Computed values

- NbCo4Al5 in P4/mmm, #123: PET-OMat-S (machine-learned potential) elastic constant C44 130.0 GPa, Poisson's ratio (Hill average) 0.251, longitudinal speed of sound in a polycrystal 7.014 km/s, transverse speed of sound in a polycrystal 4.044 km/s, elastic Debye temperature 574.1 K
- Fe3Co3Mn2 in Fmmm, #69: PBEsol (remark: doubtful) volume 10.4 Å³ per atom
- ordered Mg0.5Cd0.5TlF3 in P4/mmm, #123, P = 3 GPa: M06-HF computed band gap 11.31 eV
- Fe4ZnGa3 in R-3m, #166: r2SCAN density of states within about 0.2 eV of the Fermi level 0.664 states/eV per atom, spin polarisation near the Fermi level -62.26 %, largest spin moment on one atom 2.647 μB
- MgNi2B2 in I4/mmm, #139: LDA formation energy -0.30 eV per atom
- PbCd3SSe3 in P3m1, #156: HSE06 formation energy -0.63 eV per atom
- ZrInAl2 in P4/mmm, #123: MACE-MPA-0 (machine-learned potential) lowest optical phonon at the zone centre (negative if imaginary) 115.0 cm⁻¹
- CoAl5 in P4/mmm, #123, with the lattice vectors of AgAl5: OFR2 density of states within about 0.2 eV of the Fermi level 0.460 states/eV per atom
- Ta2Hf3CrN6 in C2/m, #12, with the lattice vectors of Ta2W3CrN6: PBEsol+DMFT computed band gap 0.00 eV
- bismuth oxide in R3m, #160: LDA formation energy -1.07 eV per atom; vs observed: Bi2O3 (P21/c): formation enthalpy -573.9 kJ/mol
- Mg3Y4Co2 in P2/m, #10, under uniaxial strain of +1.5% in the [100] direction: SevenNet-0 (machine-learned potential) energy relative to the unstrained cell 0.684 meV/atom, uniaxial stress, positive in tension 0.595 GPa
- MoIrNi in P21/m, #11, (001) biaxial strain, ε = -0.5%: r2SCAN volume 13.3 Å³ per atom
- 4H-silver, under uniaxial strain of -2% in the [0001] direction: mBEEF (remark: doubtful: the k-mesh, or the interpolation on it, may be too coarse) energy relative to the unstrained cell 2.101 meV/atom, uniaxial stress, positive in tension -1.959 GPa
- NbMoSi2C4 in P3m1: r²SCAN+SOC density of states within about 0.2 eV of the Fermi level 0.442 states/eV per atom
- ordered Cd0.5Zn0.5S0.75Se0.25 in R3m, #160: PET-MAD-S 1.6+D3(BJ) (machine-learned potential) bulk modulus 64 GPa
- SrTaB4 in P6/mmm, #191: MACE-MPA-0 (machine-learned potential) (remark: without LO-TO splitting) highest zone-center phonon 612 cm⁻¹
- CoPt2Ni3Si6 in P4mm, #99, under uniaxial strain of +1% in the [110] direction: LAK density of states within about 0.4 eV of the Fermi level 0.230 states/eV per atom
- Pb2SnTiO6 in P4mm, #99: PBEsol volume 13.2 Å³ per atom
- Co3CuAl4 in Pmmm, #47, with the lattice vectors of Rh3CuAl4: PBEsol density of states within about 0.2 eV of the Fermi level 0.551 states/eV per atom, spin polarisation near the Fermi level 1.49 %, largest spin moment on one atom 0.423 μB
- LuAgO2 in P63/mmc, #194: WC volume 15.4 Å³ per atom
- C10H14MgN4O8 in P-1, #2, (001) biaxial strain, ε = +1.5%: HSE06+D3 computed band gap 4.83 eV
- Ge4SiC3 in Pmm2, #25, P = 2 GPa: rev-vdW-DF2 (remark: doubtful: the gap is so narrow that the bands may be crossed or inverted) computed smallest direct gap 0.374 eV
- Sn2GeCuSe4 in Pm: r2SCAN density of states within about 0.2 eV of the Fermi level 0.431 states/eV per atom
- Mo2Rh3Co3 in Amm2, #38: PET-OMat-S (machine-learned potential) shear modulus (Hill average) 121.0 GPa, Young's modulus (Hill average) 309.9 GPa, Poisson's ratio (Hill average) 0.281, longitudinal speed of sound in a polycrystal 6.071 km/s, transverse speed of sound in a polycrystal 3.350 km/s, elastic Debye temperature 472.1 K